Calculated properties

compound & space group & theory & remark & RPBE adsorption energy of O relative to that of CO [eV] \\
\hline
SmMgPd & P-62m & RPBE & −1.58 eV on another face & -1.136 \\